Computed values

SrCa₂SnTe₄ [P4/mmm, no. 123]
functional: r2SCAN+rVV10
shear modulus: 25 GPa
Young's modulus: 62 GPa

Zr₂GeO₆ [C2/c, no. 15]
functional: HSE06 hybrid DFT
calculated least direct gap: 5.66 eV